Relaxed structures from a DFT study of these cases:
- C on O's site with added H near the interface of amorphous HfO2 on amorphous In3GaZn2O8
- C on O's site near the interface of amorphous HfO2 on amorphous In3GaZn2O8

They can include metastable forms and reference structures, such as a clean host or a free molecule. Learned potentials proposed many of the starting structures, and made any amorphous part.

A periodic cell (CGa10Hf40In30O159Zn20, charge +3, net moment 1 μB), relaxed in r2SCAN:
260
Lattice="11 0 0 0 11 0 0 0 26.6804" pbc="T T T"
O 4.336 5.777 0.331
In 1.75 9.309 0.293
O 5.117 0.028 0.533
O 3.495 8.296 0.747
Ga 0.843 4.131 0.773
O 10.52 5.438 0.902
In 9.643 1.863 0.991
Zn 5.103 1.915 1.089
O 0.444 7.817 1.149
O 6.992 5.344 1.445
Zn 6.933 7.439 1.436
O 7.444 9.675 1.492
O 8.884 7.386 1.597
In 9.638 9.443 1.833
O 0.596 2.653 1.925
O 0.729 10.243 1.931
O 1.951 5.069 2.033
In 4.879 9.534 1.994
In 1.885 0.989 2.064
In 3.684 6.52 2.135
Zn 7.239 0.429 2.283
In 8.895 5.296 2.308
O 3.594 2.18 2.402
Ga 0.761 6.496 2.43
O 9.252 0.449 2.536
O 6.425 2.279 2.547
Zn 5.977 4.136 2.52
O 9.143 3.23 2.731
O 5.41 7.63 2.773
O 3.167 10.44 2.972
Zn 3.037 3.798 3.289
O 2.153 7.349 3.337
O 4.601 5.024 3.495
O 5.846 10.709 3.565
O 10.54 5.906 3.671
In 1.579 9.27 3.731
Zn 4.339 0.907 3.797
Zn 7.84 2.346 3.945
In 10.983 3.429 3.939
O 10.314 9.117 3.905
O 0.763 1.295 4.235
O 7.913 5.647 4.19
In 10.031 0.15 4.587
In 5.824 6.606 4.649
In 9.293 7.388 4.668
O 1.866 3.797 4.836
O 7.335 8.096 4.935
O 8.093 0.676 5.029
In 6.715 9.965 5.347
O 3.663 1.461 5.459
O 7.095 3.034 5.605
O 9.784 3.62 5.61
O 3.911 6.903 5.721
Ga 8.088 4.631 5.771
O 1.902 9.227 5.784
In 2.64 5.272 6.11
In 1.67 1.54 6.17
O 6.302 5.413 6.273
O 4.783 9.742 6.339
Zn 5.422 3.459 6.43
O 9.953 8.094 6.512
Ga 3.43 8.481 6.491
O 10.845 0.186 6.565
Ga 4.32 0.461 6.881
Zn 0.381 9.305 6.968
In 7.635 1.469 7.06
O 3.812 3.989 7.197
O 0.948 5.619 7.208
O 8.849 5.443 7.29
O 7.469 10.389 7.252
O 5.583 1.605 7.515
In 10.55 4.048 7.613
O 2.744 0.464 7.811
Ga 9.16 7.173 7.833
O 0.946 2.432 7.977
O 9.156 2.352 8.101
Zn 6.653 5.951 8.063
O 2.9 8.131 8.298
In 10.473 0.716 8.575
O 6.591 4.028 8.656
Zn 1.29 6.734 8.697
O 7.566 7.575 8.665
O 0.565 9.739 8.937
In 4.58 4.277 9.131
In 7.006 9.613 9.076
O 10.386 7.139 9.227
In 2.698 10.046 9.359
Zn 2.17 2.147 9.469
O 4.915 10.321 9.501
Zn 5.435 1.251 9.573
O 2.856 5.332 9.589
O 10.114 4.36 9.726
O 5.418 6.279 9.689
O 9.024 10.1 9.727
O 7.319 1.285 9.759
In 8.154 3.347 9.826
O 4.073 2.513 10.066
In 3.685 7.241 10.116
Ga 10.324 8.825 10.146
O 10.512 1.258 10.565
O 1.5 7.131 10.72
O 2.348 0.527 10.768
Ga 9.733 5.885 10.774
In 6.915 6.939 11.078
O 6.53 8.954 11.066
O 7.981 5.18 11.213
In 8.572 0.612 11.258
O 1.749 3.023 11.334
In 1.78 5.066 11.34
O 9.087 7.612 11.295
O 3.388 8.927 11.318
Ga 5.007 9.908 11.506
Zn 0.761 0.219 11.778
O 0.05 9.402 11.844
O 8.613 2.695 11.868
O 5.357 0.647 12.046
In 10.702 2.942 11.999
In 3.575 1.842 12.074
O 10.814 5.159 12.159
In 1.618 8.055 12.579
O 5.484 6.574 12.661
O 4.791 3.572 12.93
Zn 7.804 4.152 12.977
O 8.194 10.59 13.014
O 2.626 5.97 13.053
In 9.365 8.689 13.07
O 10.786 1.143 13.2
Ga 4.34 5.345 13.37
O 5.147 9.668 13.542
C 6.016 3.385 13.646
O 2.648 0.92 13.73
O 10.923 7.387 13.759
O 6.255 2.128 13.949
O 0.93 3.604 13.999
Zn 5.909 7.914 13.989
Hf 6.454 0.163 14.057
O 7.821 7.924 14.143
O 9.175 4.552 14.333
Hf 0.057 5.44 14.315
O 2.511 8.458 14.393
Zn 3.388 10.22 14.373
Zn 9.615 0.513 14.723
Hf 1.038 1.769 14.795
O 4.357 5.369 15.238
O 0.323 10.732 15.423
O 7.957 0.139 15.521
Zn 8.434 6.833 15.507
Hf 3.135 7.056 15.639
O 10.162 2.244 15.688
O 4.967 7.968 15.713
O 1.525 5.796 15.83
O 5.573 10.822 16.044
Hf 5.741 4.003 16.054
O 4.578 2.479 16.166
O 7.177 5.486 16.199
O 10.031 5.929 16.168
Hf 9.146 3.863 16.336
O 2.899 10.419 16.282
O 7.409 2.774 16.397
O 2.085 2.023 16.491
Hf 1.103 9.74 16.919
Hf 4.054 0.858 17.079
O 7.601 7.9 17.102
Hf 5.804 8.994 17.186
Hf 7.757 0.958 17.35
O 2.34 7.853 17.337
O 10.675 8.222 17.464
O 10.962 4.074 17.592
Hf 0.53 6.328 17.599
O 9.51 10.686 17.761
Hf 1.787 3.271 17.971
O 5.619 4.478 18.154
O 8.52 4.673 18.194
Hf 7.052 6.058 18.164
O 5.914 1.28 18.406
O 9.13 2.059 18.399
O 5.265 7.462 18.428
Hf 8.964 8.826 18.438
O 4.431 10.023 18.483
O 7.176 10.059 18.5
O 1.236 10.76 18.613
O 3.374 2.085 18.748
O 2.071 5.174 18.689
O 0.81 2.166 19.27
Hf 10.368 0.599 19.401
Hf 5.239 2.977 19.532
Hf 9.906 3.72 19.483
O 10.63 5.958 19.485
O 8.216 7.178 19.499
Hf 3.606 8.232 19.496
O 1.541 7.83 19.875
O 9.946 9.501 20.107
Hf 5.879 10.738 20.063
Hf 2.445 0.809 20.213
O 6.864 2.744 20.516
Hf 1.486 5.843 20.636
O 3.66 6.565 20.607
O 8.611 4.635 20.707
O 4.542 1.139 20.759
O 9.737 2.03 20.823
O 2.715 9.86 20.82
O 5.032 9.083 20.905
O 0.593 0.272 21.116
O 4.359 3.827 21.132
O 0.38 4.092 21.063
Hf 9.266 6.439 21.152
Hf 0.697 9.148 21.286
O 7.339 10.736 21.357
O 2.286 2.065 21.782
O 0.082 7.052 21.9
Hf 7.535 3.643 22.135
O 8.047 7.707 22.123
Hf 0.26 2.263 22.177
Hf 4.367 5.615 22.289
O 6.392 5.335 22.379
O 2.237 5.717 22.516
Hf 4.17 2.251 22.709
Hf 3.885 9.245 22.675
Hf 8.225 9.625 22.69
O 1.965 8.642 22.879
O 10.23 9.457 22.862
O 4.202 0.143 23.149
O 8.816 5.38 23.084
O 6.218 2.455 23.268
O 4.787 7.471 23.281
O 8.957 2.688 23.352
O 4.026 4.128 23.632
O 0.596 0.764 23.778
Hf 7.265 6.684 23.842
O 0.47 3.359 23.874
Hf 1.342 6.923 23.852
O 8.631 0.004 24.273
O 7.277 8.743 24.271
O 3.245 1.936 24.606
Hf 9.737 4.285 24.622
Hf 7.54 1.771 24.738
Hf 10.513 10.315 24.752
O 6.147 0.269 24.938
O 10.934 5.982 24.924
O 3.762 9.282 24.887
O 5.756 5.861 24.996
O 2.818 6.352 25.032
Hf 4.144 0.206 25.313
Hf 1.188 1.951 25.326
O 0.599 8.563 25.276
O 8.036 3.59 25.528
O 8.429 6.337 25.493
Hf 3.861 4.343 25.617
Hf 4.481 7.438 25.631
Hf 7.278 9.95 26.106
O 10.597 3.158 26.225
O 9.294 9.215 26.239
O 10.868 0.611 26.264
O 5.309 3.172 26.34
O 2.171 3.577 26.315
Zn 6.729 4.746 26.328
Hf 10.051 7.192 26.384
O 2.41 0.376 26.54
O 6.068 8.319 26.558
O 7.94 1.013 26.677

A periodic cell (CGa10Hf40In30O159Zn20, charge +3, net moment 1 μB), relaxed in r2SCAN:
260
Lattice="11 0 0 0 11 0 0 0 26.6804" pbc="T T T"
O 4.333 5.735 0.326
In 1.716 9.273 0.283
O 5.07 0.002 0.51
O 3.468 8.267 0.734
Ga 0.828 4.095 0.751
O 10.504 5.411 0.908
In 9.617 1.839 0.96
Zn 5.061 1.885 1.056
O 0.389 7.805 1.14
O 6.978 5.309 1.429
Zn 6.901 7.41 1.427
O 7.415 9.65 1.472
O 8.848 7.351 1.594
In 9.619 9.405 1.806
O 0.565 2.63 1.918
O 0.714 10.224 1.936
In 1.869 0.974 2.023
O 1.93 5.049 2.013
In 4.855 9.516 1.978
In 3.658 6.501 2.117
Zn 7.217 0.42 2.241
In 8.868 5.271 2.317
O 3.563 2.185 2.388
Ga 0.73 6.469 2.409
O 9.231 0.416 2.495
O 6.391 2.269 2.513
Zn 5.913 4.121 2.473
O 9.124 3.211 2.761
O 5.383 7.614 2.77
O 3.145 10.434 2.969
Zn 3.011 3.794 3.312
O 2.119 7.333 3.315
O 4.584 5.021 3.496
O 5.819 10.712 3.544
O 10.515 5.893 3.67
In 1.571 9.251 3.736
Zn 4.309 0.911 3.777
Zn 7.752 2.393 3.934
O 10.29 9.104 3.906
In 10.967 3.441 3.961
O 0.714 1.324 4.248
O 7.895 5.641 4.222
In 9.997 0.148 4.533
In 5.793 6.585 4.653
In 9.26 7.386 4.657
O 1.849 3.871 4.856
O 7.302 8.089 4.936
O 8.052 0.69 4.967
In 6.69 9.96 5.323
O 3.584 1.49 5.423
O 7.066 3.084 5.637
O 9.791 3.662 5.662
O 3.884 6.915 5.731
Ga 8.094 4.652 5.816
O 1.901 9.236 5.804
In 1.594 1.44 6.184
In 2.624 5.283 6.183
O 6.306 5.474 6.343
O 4.777 9.788 6.32
O 10.757 0.142 6.546
O 9.937 8.007 6.528
Ga 3.445 8.5 6.524
Zn 5.485 3.576 6.72
Ga 4.31 0.518 6.807
In 7.663 1.462 6.953
Zn 0.34 9.26 6.951
O 7.482 10.394 7.232
O 3.824 4.165 7.43
O 8.796 5.389 7.414
O 1.023 5.536 7.447
O 5.604 1.615 7.479
In 10.534 4.009 7.68
O 2.784 0.503 7.81
Ga 9.155 7.136 7.888
O 0.879 2.361 7.966
O 9.082 2.325 8.14
Zn 6.585 6.007 8.139
O 3.064 8.196 8.355
In 10.397 0.635 8.601
O 7.557 7.625 8.735
O 6.459 4.078 8.77
O 0.583 9.769 8.881
Zn 1.298 6.518 9.038
In 7.074 9.793 9.138
O 10.363 7.032 9.266
In 2.697 10.073 9.338
Zn 2.15 2.173 9.427
In 4.471 4.458 9.396
Zn 5.407 1.343 9.476
O 4.934 10.404 9.676
O 7.277 1.145 9.815
In 8.078 3.333 9.822
O 10.078 4.249 9.825
O 9.127 10.047 9.777
O 5.405 6.403 9.905
O 4.072 2.558 10.069
O 2.806 5.519 10.157
Ga 10.582 8.78 10.246
In 3.654 7.439 10.283
O 10.46 1.26 10.578
O 2.343 0.541 10.713
O 1.362 7.724 10.666
Ga 9.856 5.895 10.811
In 7.176 7.124 10.904
O 1.663 3.022 11.202
O 8.05 5.286 11.19
O 6.643 9.076 11.182
In 8.592 0.571 11.319
O 9.254 7.676 11.357
O 3.517 8.994 11.616
Ga 5.101 10.046 11.624
Zn 0.807 0.371 11.85
In 10.656 3.059 11.764
O 8.513 2.718 11.868
In 3.507 1.859 12.04
O 10.998 9.618 12.007
In 2.2 4.836 12.056
O 10.975 5.241 12.171
O 5.388 0.828 12.33
In 1.537 8.267 12.733
O 3.781 3.688 13.017
Zn 7.947 4.23 12.953
In 9.306 8.82 13.127
O 10.835 1.423 13.231
O 8.217 10.746 13.177
O 5.733 5.941 13.271
O 2.377 6.42 13.478
O 2.515 0.75 13.568
O 5.223 9.704 13.596
C 6.177 4.922 13.722
O 10.805 7.541 13.881
O 1.225 3.861 14.018
O 7.81 7.72 13.992
Zn 5.993 8.024 14.14
Hf 6.182 0.421 14.279
O 9.309 4.483 14.329
Hf 0.072 5.613 14.333
Zn 3.439 10.233 14.43
Zn 9.437 0.653 14.619
Ga 2.966 3.845 14.669
O 2.254 8.751 14.741
Hf 1.023 1.376 14.903
O 5.195 2.05 15.194
O 0.097 10.598 15.357
O 4.04 5.095 15.497
Zn 8.398 6.825 15.538
Hf 3.079 6.968 15.452
O 7.762 0.362 15.568
O 10.312 2.179 15.74
O 4.906 7.828 15.691
O 1.473 5.813 15.935
O 2.362 2.598 15.999
O 5.276 10.605 15.967
O 2.565 0.06 16.2
Hf 5.737 4.007 16.177
O 6.99 5.577 16.215
O 10.015 5.961 16.169
Hf 9.305 3.843 16.347
O 7.482 2.876 16.391
Hf 4.165 1.171 16.844
Hf 1.187 9.614 16.769
O 7.61 7.963 17.045
Hf 5.732 8.924 17.219
O 2.383 7.871 17.3
Hf 7.765 1.053 17.439
O 4.28 3.264 17.389
O 10.662 8.251 17.439
O 0.108 4.096 17.547
Hf 0.536 6.369 17.677
O 9.394 10.751 17.755
Hf 1.996 3.335 17.91
O 8.685 4.754 18.098
O 5.849 1.269 18.237
Hf 7.156 6.065 18.211
O 9.191 2.158 18.327
O 5.27 7.408 18.44
Hf 8.945 8.869 18.405
O 5.951 4.553 18.476
O 4.362 9.915 18.456
O 7.096 10.055 18.47
O 1.149 10.613 18.53
O 3.189 1.713 18.616
O 2.12 5.143 18.753
O 0.824 2.171 19.129
Hf 10.415 0.61 19.311
Hf 5.136 2.957 19.422
Hf 10.022 3.73 19.446
Hf 3.545 8.165 19.424
O 10.642 5.877 19.515
O 8.292 7.222 19.5
O 1.458 7.729 19.781
Hf 5.809 10.672 20.038
Hf 2.413 0.666 20.146
O 9.92 9.507 20.069
O 6.78 2.578 20.424
O 8.592 4.574 20.628
O 3.605 6.56 20.644
O 4.478 1.079 20.687
Hf 1.491 5.791 20.678
O 9.758 2.006 20.761
O 2.663 9.724 20.764
O 5.002 9.033 20.883
O 0.566 0.212 21.06
O 4.279 3.773 21.063
O 0.409 4.032 21.074
Hf 9.248 6.371 21.159
Hf 0.639 9.081 21.23
O 7.267 10.668 21.343
O 2.261 1.976 21.721
O 0.063 6.998 21.892
Hf 7.495 3.512 21.994
Hf 0.262 2.182 22.138
O 8.005 7.645 22.099
O 6.383 5.23 22.328
Hf 4.365 5.54 22.259
Hf 4.123 2.176 22.649
O 2.228 5.663 22.553
Hf 3.852 9.157 22.633
Hf 8.177 9.567 22.663
O 1.92 8.589 22.847
O 10.188 9.407 22.826
O 8.812 5.342 23.046
O 4.165 0.063 23.097
O 6.18 2.378 23.204
O 8.897 2.629 23.291
O 4.779 7.399 23.263
O 4.01 4.055 23.601
O 0.573 0.699 23.749
O 0.43 3.285 23.844
Hf 7.234 6.612 23.803
Hf 1.322 6.887 23.86
O 7.247 8.677 24.253
O 8.591 10.948 24.251
O 3.202 1.86 24.554
Hf 9.703 4.224 24.564
Hf 7.495 1.731 24.687
Hf 10.479 10.264 24.717
O 6.109 0.216 24.912
O 10.9 5.927 24.909
O 3.732 9.218 24.855
O 5.723 5.797 24.97
O 2.79 6.313 25.052
Hf 4.11 0.144 25.269
Hf 1.159 1.903 25.296
O 0.567 8.515 25.262
O 8.017 3.534 25.494
O 8.39 6.284 25.471
Hf 3.846 4.311 25.588
Hf 4.467 7.393 25.612
Hf 7.256 9.909 26.079
O 10.834 0.568 26.231
O 10.577 3.132 26.206
O 9.264 9.164 26.219
O 5.29 3.134 26.307
O 2.158 3.524 26.291
Zn 6.727 4.706 26.306
Hf 10.012 7.137 26.364
O 2.38 0.332 26.518
O 6.04 8.283 26.547
O 7.908 0.977 26.648

A periodic cell (CGa10Hf40In30O159Zn20, charge +2), relaxed in r2SCAN:
260
Lattice="11 0 0 0 11 0 0 0 26.6804" pbc="T T T"
In 1.729 9.257 0.279
O 4.36 5.729 0.351
O 5.074 0.002 0.522
Ga 0.84 4.082 0.746
O 3.469 8.254 0.748
In 9.627 1.834 0.947
O 10.515 5.396 0.92
Zn 5.054 1.878 1.053
O 0.406 7.789 1.144
O 6.979 5.3 1.426
Zn 6.91 7.395 1.427
O 7.442 9.639 1.475
O 8.859 7.338 1.611
In 9.623 9.401 1.8
O 0.561 2.618 1.908
O 0.711 10.213 1.922
In 1.867 0.961 2.015
O 1.93 5.031 2.019
In 4.858 9.502 1.968
In 3.641 6.493 2.117
Zn 7.224 0.428 2.206
In 8.862 5.26 2.312
O 3.548 2.185 2.366
Ga 0.722 6.447 2.411
O 9.237 0.417 2.489
O 6.368 2.265 2.524
Zn 5.893 4.119 2.451
O 9.104 3.199 2.725
O 5.378 7.602 2.758
O 3.145 10.424 2.958
Zn 3.002 3.774 3.329
O 2.104 7.311 3.331
O 4.564 5.009 3.485
O 5.832 10.706 3.512
Zn 4.334 0.912 3.733
O 10.509 5.869 3.674
In 1.56 9.243 3.714
Zn 7.745 2.395 3.929
In 10.937 3.428 3.926
O 10.281 9.093 3.891
O 0.701 1.314 4.219
O 7.879 5.639 4.207
In 9.986 0.137 4.521
In 5.766 6.592 4.622
In 9.239 7.378 4.633
O 1.804 3.841 4.854
O 7.281 8.088 4.913
O 8.047 0.701 4.963
In 6.69 9.965 5.303
O 3.585 1.523 5.356
O 7.016 3.081 5.62
O 9.718 3.615 5.603
O 3.854 6.917 5.699
Ga 8.029 4.654 5.807
O 1.861 9.228 5.774
In 1.595 1.522 6.129
In 2.532 5.337 6.143
O 4.745 9.801 6.237
O 6.254 5.477 6.295
O 10.749 0.133 6.513
O 9.852 8.021 6.51
Ga 3.42 8.51 6.475
Ga 4.285 0.525 6.734
Zn 5.411 3.567 6.683
In 7.629 1.475 6.947
Zn 0.314 9.207 6.94
O 7.466 10.407 7.214
O 3.707 4.135 7.332
O 5.568 1.603 7.436
O 8.757 5.369 7.397
O 0.901 5.563 7.352
In 10.48 4.006 7.587
O 2.754 0.564 7.737
Ga 9.012 7.149 7.847
O 0.835 2.378 7.927
O 9.037 2.42 8.147
Zn 6.355 6.073 8.083
O 3.051 8.261 8.282
In 10.365 0.613 8.517
O 6.281 4.08 8.64
O 7.404 7.628 8.659
O 0.578 9.765 8.85
In 7.023 9.757 9.106
Zn 0.94 6.029 9.218
O 10.201 7.133 9.237
In 2.698 10.105 9.226
In 4.299 4.446 9.306
Zn 5.35 1.271 9.432
Zn 2.101 2.153 9.384
O 4.863 10.358 9.581
O 7.239 1.148 9.711
In 7.85 3.31 9.712
O 5.166 6.408 9.728
O 9.099 10.058 9.713
O 10.506 4.525 9.829
O 4.019 2.52 9.985
O 2.596 5.409 10.111
In 3.346 7.367 10.172
Ga 10.546 8.79 10.183
O 10.492 1.285 10.444
O 2.292 0.499 10.669
O 1.161 7.586 10.724
O 7.911 5.231 10.809
Ga 9.685 5.976 10.777
In 6.881 7.071 10.904
O 6.59 9.097 11.116
In 8.597 0.619 11.221
O 1.765 3.002 11.265
O 9.002 7.622 11.393
O 8.56 2.777 11.634
In 10.704 3.11 11.564
O 3.426 8.901 11.578
Ga 5.014 9.943 11.578
Zn 0.735 0.353 11.772
In 3.554 1.74 11.924
O 10.883 9.617 11.949
O 5.344 0.699 12.108
In 2.526 4.704 12.217
O 10.156 5.086 12.471
O 5.577 3.273 12.593
Zn 8.257 4.476 12.652
O 5.952 6.543 12.748
In 1.448 8.314 12.711
Ga 4.845 5.135 13.041
O 8.175 10.783 13.037
O 10.82 1.484 13.062
In 9.163 8.809 13.097
C 6.466 2.781 13.375
O 2.141 6.442 13.505
O 2.58 0.929 13.579
O 5.173 9.824 13.649
O 1.215 3.903 13.83
O 10.73 7.576 13.852
O 7.106 3.754 14.047
Zn 5.886 8.034 13.998
Hf 6.366 0.492 14.147
Hf 0.174 5.68 14.285
O 7.747 8.165 14.389
Zn 3.409 10.321 14.378
Zn 9.684 0.739 14.538
Hf 1.137 2.015 14.649
O 2.237 8.748 14.708
O 4.388 5.255 14.895
O 5.114 1.988 15.182
O 9.468 5.365 15.323
O 8.014 0.594 15.39
O 10.316 2.525 15.446
Hf 3.078 6.977 15.399
O 0.405 10.998 15.378
Zn 8.084 6.729 15.527
O 4.849 7.944 15.681
Hf 5.668 3.932 15.927
O 1.361 5.958 16.002
O 2.375 2.373 16.212
O 5.831 10.784 16.185
O 3.054 10.7 16.301
O 6.794 5.497 16.433
O 7.335 2.847 16.621
Hf 9.178 3.735 16.55
Hf 1.284 9.776 16.642
Hf 4.282 1.155 16.885
O 7.62 7.896 17.126
Hf 5.794 8.937 17.189
Hf 7.711 0.905 17.331
O 2.527 7.83 17.341
O 4.494 3.5 17.425
O 10.746 8.2 17.36
O 0.121 4.153 17.578
O 9.44 10.701 17.675
Hf 2.011 3.334 17.908
Hf 0.86 6.554 17.915
O 9.261 2.139 18.19
O 8.727 4.841 18.173
O 5.872 1.273 18.346
Hf 7.074 6.066 18.4
Hf 9.015 8.813 18.363
O 1.235 10.69 18.447
O 5.309 7.41 18.471
O 4.483 9.915 18.514
O 7.195 10.034 18.524
O 3.317 1.852 18.671
O 2.229 5.156 18.826
O 0.872 2.175 19.13
Hf 10.463 0.593 19.224
O 6.007 4.783 19.343
Hf 3.651 8.173 19.436
Hf 5.202 3.002 19.491
Hf 10.094 3.732 19.457
O 10.722 5.889 19.581
O 8.346 7.227 19.56
O 1.509 7.689 19.729
O 10.03 9.483 19.993
Hf 5.886 10.731 20.048
Hf 2.472 0.69 20.121
O 6.806 2.408 20.513
O 4.484 1.053 20.746
O 9.801 1.976 20.691
O 8.692 4.523 20.701
O 3.625 6.605 20.741
O 2.684 9.722 20.742
Hf 1.551 5.75 20.761
O 5.059 9.059 20.918
O 0.601 0.199 21.01
O 0.477 3.994 21.088
O 4.264 3.708 21.167
Hf 9.303 6.355 21.187
Hf 0.685 9.089 21.223
O 7.326 10.649 21.386
O 2.27 1.931 21.743
O 0.128 6.99 21.92
Hf 7.505 3.466 21.984
Hf 0.274 2.127 22.115
O 8.041 7.62 22.134
Hf 4.424 5.502 22.279
O 6.431 5.194 22.395
O 2.273 5.626 22.626
Hf 3.896 9.135 22.625
Hf 4.136 2.152 22.675
Hf 8.196 9.538 22.689
O 1.958 8.577 22.843
O 10.218 9.415 22.802
O 4.19 0.032 23.129
O 8.876 5.365 23.088
O 6.194 2.358 23.248
O 8.917 2.601 23.268
O 4.812 7.38 23.304
O 0.594 0.671 23.738
O 4.049 4.045 23.654
O 0.448 3.248 23.828
Hf 7.271 6.587 23.827
Hf 1.355 6.889 23.885
O 7.266 8.651 24.288
O 8.611 10.925 24.274
Hf 9.743 4.198 24.548
O 3.209 1.831 24.571
Hf 7.513 1.71 24.687
Hf 10.503 10.249 24.713
O 6.13 0.192 24.93
O 10.93 5.91 24.925
O 3.738 9.195 24.877
O 5.753 5.791 25.004
O 2.801 6.312 25.106
Hf 4.124 0.117 25.276
Hf 1.181 1.889 25.285
O 0.586 8.505 25.26
O 8.055 3.511 25.486
O 8.402 6.271 25.514
Hf 3.867 4.311 25.621
Hf 4.493 7.381 25.614
Hf 7.279 9.89 26.085
O 10.842 0.562 26.218
O 10.605 3.125 26.201
O 9.291 9.146 26.226
O 5.317 3.133 26.325
O 2.176 3.504 26.297
Zn 6.767 4.681 26.303
Hf 10.031 7.117 26.371
O 2.385 0.309 26.521
O 6.035 8.296 26.58
O 7.912 0.968 26.666
